DFT results

bare, unpassivated (110) RuAl, surface Ru atom (bonded to 2 H, 6 Al and 4 Ru; 0.1 Å above the adsorbate-free surface's top heavy atom; one of 3 alike) beside reacted trisilylamine (split into H4NSi3 (on Al and Ru) and 5 × H (on Ru)), coverage = 1.00/nm2 by RPBE ΔSCF on r2SCAN+rVV10 geometries (remark: its lab check passed, but had no case like this; other products may be lower) => Ru 3d5/2 core-level shift with respect to the substrate line 0.05 eV